Calculated properties

Calculations on In<sub>2</sub>Rh<sub>3</sub>S<sub>2</sub> shandite with PBEsol yield a bulk modulus of 116 GPa.
With PET-OMat-S (machine-learned potential), we obtain for Cr2Fe5 (I4/mmm) a bulk modulus of 156 GPa.
With LDA, we obtain for InCuSeS (No. 9) a bulk modulus of 75 GPa.
With HSE12, we obtain for TiNi2Si2 (I4/mmm) a bulk modulus of 188 GPa.
Calculations on NbMoAs2 (Pc) with PET-MAD-S 1.6 (machine-learned potential) yield a bulk modulus of 161 GPa.
Calculations on RhKSe<sub>2</sub> (No. 164) with PBEsol yield a bulk modulus of 59 GPa.
With PET-OMat-S (machine-learned potential), we obtain for VAlO<sub>4</sub> (No. 63) a bulk modulus of 105 GPa.
Calculations on Zn<sub>5</sub>CuHf<sub>6</sub> (No. 71) with SevenNet-0 (machine-learned potential) yield a bulk modulus of 121 GPa.